First-principles data

the aqueous cleavage of the Si-N bond of SiF3-NH2 (a cluster model of silicon nitride) by H3PO4, 3 further explicit waters, etchant at 1 mol/L, associative path / PBE0-D3(BJ)/SMD//B3LYP-D4 (remark: this method missed its lab check) / free energy of the pre-reaction complex with respect to the isolated reactants at 25 °C 24.4 kJ mol⁻¹ / ΔG of the first intermediate (adduct) vs. separated reactants at 25 °C 13.8 kJ mol⁻¹ / Gibbs free energy change from the separated reactants to the second intermediate, an adduct, at 25 °C -40.1 kJ mol⁻¹ / Gibbs energy ΔG of transition state 3 (silicon–oxygen bond formation) at 25 °C with respect to the reactants at infinite separation -9.5 kJ mol⁻¹ / G_rel of the 3rd intermediate (adduct, T = 25 °C, zero at isolated reactants) -52.9 kJ mol⁻¹ / Gibbs energy of the fourth transition state relative to the separated reactants (Si-N breaks and 4 H transfers, 25 °C) 14.3 kJ/mol
amorphous indium gallium zinc oxide with an atomic ratio of In:Ga:Zn = 10:1:1, O atom (bonded to 2 In and 2 Zn; 3.07 Å from the defect) at an O vacancy holding one H (charge -1; as H on metal; the missing O was bonded to 3 In and 1 Zn; nearest metals In at 1.7 Å, In at 2.0 Å, In at 2.3 Å, In at 3.5 Å and In at 3.9 Å) / r2SCAN meta-GGA (remark: not checked against measurements; a learned potential made the glass; it may ionize in a larger cell; metals trap two of the electrons, and in HSE06 such forms are almost never as stable as charge +1; without the cell's charged background, about 0.2 eV higher per unit of positive charge; with the core hole its sign may differ) / O 1s BE shift (initial state only) vs. mean O BE of the defect-free film 0.06 eV / O 1s binding energy shift in the initial-state approximation, relative to the same atom without the defect 0.07 eV
bare molybdenum(110), reaction MeSH → SMe* + H* (by S-H scission; MeSH = methanethiol), 1.12 nm² supercell, gas pressure 10 Pa / transition-state theory on r²SCAN+rVV10 (remark: this method missed its lab check on sticking probabilities; with estimated vibrations) / log10 of the net rate per site in s⁻¹ at 150 °C, ignoring competing reactions 4.6 / log10 of the net rate per site in s⁻¹ at 250 °C, ignoring competing reactions 4.5 / log10 of the net rate per site in s⁻¹ at 350 °C, ignoring competing reactions 4.5 / log10 of the net rate per site in s⁻¹ at 450 °C, ignoring competing reactions 4.5
a-SiO2 with a surface OH coverage of 4.1 per nm², reaction [CH3O3S]* + Hf(NMe2)4 → NMe2* + [CH3O3S]Hf(NMe2)3 (Hf(NMe2)4 = tetrakis(dimethylamido)hafnium) at a full inhibitor layer of methanesulfonic acid (bound by MeSO3H + OH* → CH3SO3* + H2O; 3.4 per nm²), less one molecule per cell,, 1.45 nm² supercell, gas pressure 10 Pa / transition-state theory on ωB97M-V//r²SCAN+rVV10 (remark: not checked against measurements; a higher saddle may lie on the way; an unconfirmed saddle; one patch of a glass that a learned potential made; the slab has a lower form; with estimated vibrations) / log10 of the forward rate constant from the adsorbed state (s⁻¹) at 250 °C 12.4
gas-phase electron-impact dissociative ionization HfF2Cl2 + e⁻ → F⁺ + HfFCl2 + 2e⁻ / B2GP-PLYP-D3(BJ)//ωB97X-D3(BJ) (remark: not checked against measurements) / thermochemical threshold E_th(0 K) 24.24 eV
CC(O)CHCO on Rh(211) / optB88-vdW//rev-vdW-DF2 (remark: the same calculation in rev-vdW-DF2 missed its lab check) / formation energy referenced to gas-phase CH4, H2O and H2 4.77 eV
gaseous MnF2 / PBE0-D3(BJ) / molecular dipole moment 0.00 D / HOMO eigenvalue -8.75 eV / calculated ΔE_HOMO-LUMO 6.09 eV / ZPE 9.5 kJ mol⁻¹ / standard-state entropy at 298 K 271 J/(mol K) / harmonic wavenumber of the most intense infrared absorption 738 cm^-1
second transition state in the aqueous cleavage of the B-N bond of B(OH)2-NHB(NH2)2 (a cluster model of boron nitride) by OH⁻, 3 further explicit waters, etchant at 1 mol/L, associative path; at this point: H transfer / ωB97M-V/SMD//B3LYP-D4 / WBI(B–N_leaving) 0.67 / IAO-derived charge of the boron center 0.85 e / IAO charge on the leaving N -0.82 e
polar orthorhombic (Pca21) ZrO2 with Si on 6.25% of the cation sites, film orientation (111), biaxial strain +1%, one Zr30Si2O64 SQS, switching path: uniform, via Pbcm, oxygen through the cation planes / r²SCAN+rVV10 (remark: this method missed its lab check; the polar phase is strongly distorted; real films switch at far lower fields) / homogeneous-switching coercive field from the path's steepest slope, forward 19.1 MV/cm / backward-switching intrinsic E_c, from the steepest gradient of the energy–polarization path 21.8 MV/cm
second transition state in the aqueous cleavage of the Si-Si bond of SiH(SiH3)2-SiH3 (a cluster model of silicon) by water, 3 further explicit waters, in pure water, direct path with no adduct; at this point: 2 H transfers / ωB97M-V/SMD//B3LYP-D4 / IAO-derived charge of the silicon center 0.66 e / IAO charge on the leaving Si -0.08 e
amorphous indium gallium zinc oxide with an atomic ratio of In:Ga:Zn = 5:1:3, In atom (bonded to 5 O and 1 H; to 6 O without the defect; 2.33 Å from the defect) at an O vacancy holding one H (charge +1; as H on metal; the missing O was bonded to 2 In and 2 Zn; nearest metals Zn at 1.7 Å, In at 2.5 Å, In at 2.7 Å, Zn at 2.8 Å and Ga at 3.1 Å) / r2SCAN meta-GGA (remark: not checked against measurements; a learned potential made the glass; includes a lasting rearrangement of the glass; without the cell's charged background, about 0.2 eV higher per unit of positive charge; with the core hole its sign may differ) / In 1s BE shift (initial state only) vs. mean In BE of the defect-free film 0.15 eV / In 1s binding energy shift in the initial-state approximation, relative to the same atom without the defect 0.10 eV
free pair of neutral gallium and iodine atoms, lowest state found, E(AB) − E(A) − E(B) / scalar-relativistic CCSD(T) (remark: not checked against measurements) / interaction energy ΔE_int at 1.3 Å 48.91 eV / interaction energy ΔE_int at 1.4 Å 32.04 eV / interaction energy ΔE_int at 1.5 Å 20.60 eV / interaction energy ΔE_int at 1.6 Å 12.73 eV / interaction energy ΔE_int at 1.8 Å 3.521 eV / interaction energy ΔE_int at 2 Å -0.831 eV
wurtzite GaN [P63mc], B on Ga's site next to a vacancy of Ga, charge 0, spin 3/2, about C1 symmetry, nucleus: Ga with 4 N at 1.92 to 2.00 Å, 2.0 Å from the atom with the most spin / HSE06 hybrid DFT (remark: the isotropic part lacks core polarization) / Fermi contact term for ⁶⁹Ga -31.6 MHz / dipolar hyperfine coupling T(⁶⁹Ga) (A∥ = A_iso + 2T) 1.04 MHz
gaseous In(PH3)⁻, triplet, anion of: (phosphine)indium / PBE0-D3(BJ)//ωB97X-D3(BJ) (remark: the singlet is spin-contaminated, so the true gap is probably about twice this) / electronic energy of the singlet state with respect to the triplet state 0.14 eV
bare TiN(100), N atom (bonded to 2 C and Si) of intact adsorbed SiH3(NiPr2), coverage 0.86 per nm² / r²SCAN on r²SCAN+rVV10 geometries / ground-state q_Bader(N) -1.50 e
cyclo[CH(SiH2)CHCHCHCH]* on Ni/Si-terminated NiSi(111) / optB88-vdW//rev-vdW-DF2 (remark: the same calculation in rev-vdW-DF2 missed its lab check) / formation energy referenced to gas-phase SiH4, CH4 and H2 4.04 eV
reduced-density amorphous InGaZnO4 (ρ = 5.24 g cm⁻³), O atom (bonded to 1 In, 2 Ga and 1 Zn; 2.98 Å from the defect) at an O vacancy (charge +2; the missing O was bonded to 1 In and 2 Zn; nearest metals Zn at 2.2 Å, In at 2.4 Å, Zn at 3.0 Å, Ga at 3.1 Å and Ga at 3.2 Å) / LAK on r²SCAN geometries (remark: such values missed their lab check; a learned potential made the glass) / C_Q(¹⁷O) -2.25 MHz
α-alumina, chlorine replacing oxygen next to chlorine replacing oxygen, charge +2, atom: Cl with 3 Al at 2.11 to 2.29 Å, 1 Cl at 2.65 Å and 4 O at 2.67 to 2.72 Å, part of the defect / r²SCAN ΔSCF (remark: such values missed their lab check, which had only other elements) / Cl 2p XPS chemical shift vs. Cl on the O site (q = +1) -0.67 eV / initial-state contribution to the Cl 2p core-level shift relative to substitutional Cl on the O site in charge state +1 -0.65 eV / Cl 2p XPS shift due to final-state effects (referenced to chlorine substituting for oxygen in the +1 charge state) -0.02 eV
gas-phase reaction Ti(iPr)(OMe)3 → Ti(OMe)3 + iPr / ωB97M-V//PBE0-D3(BJ) / bond-breaking enthalpy at 298 K 198.9 kJ mol⁻¹ / reaction Gibbs free energy at 298 K and 1 bar 134 kJ mol⁻¹ / reaction Gibbs free energy at 500 K and 1 bar 88 kJ mol⁻¹ / reaction Gibbs free energy at 700 K and 1 bar 43 kJ mol⁻¹
V_O in a-Ga-Zn-O (Ga:Zn = 1:1), N = 162 atoms, sample 3, E_F − E_CBM = 0, with respect to ½O2 / r2SCAN meta-GGA (remark: a learned potential made the glass; not checked against measurements) / E_f + E_m (lowest formation energy, long-range migration barrier), q = +2 4.42 eV
the gas-phase dissociative ionization e⁻ + LaCl3(NCMe) → LaCl3⁺ + MeCN + 2 e⁻, NCMe: acetonitrile / PBE0-D3(BJ)//ωB97X-D3(BJ) (remark: not checked against measurements) / thermochemical threshold E_th(0 K) 11.08 eV
gas-phase electron-impact dissociative ionization e + MoO(NH2)2 → MoO(NH2)⁺ + NH2 + 2e / ωB97M-V//ωB97X-D3(BJ) (remark: not checked against measurements; a ground state's spin is unsure) / thermochemical threshold E_th(0 K) 11.24 eV
amorphous indium gallium zinc oxide with an atomic ratio of In:Ga:Zn = 1:2:1, O atom (bonded to 2 Ga and 1 Zn; 3.50 Å from the defect) at an O vacancy (charge +2; the missing O was bonded to 1 In and 2 Ga; nearest metals In at 1.8 Å, Ga at 2.1 Å, Ga at 2.9 Å, Zn at 3.2 Å and Ga at 3.3 Å) / r2SCAN meta-GGA (remark: such values missed their lab check; a learned potential made the glass) / C_Q(¹⁷O) -2.60 MHz / η (EFG) 0.68
tantalum (Ta) [Im-3m, No. 229], stretched along [111], otherwise unconstrained / RPBE / true stress σ at a tensile strain of 1% 1.90 GPa / true stress σ at a tensile strain of 2.5% 4.70 GPa / true stress σ at a tensile strain of 5% 8.78 GPa / true stress σ at a tensile strain of 7.5% 11.3 GPa / true stress σ at a tensile strain of 8.8% 11.7 GPa / true stress σ at a tensile strain of 9.4% 11.7 GPa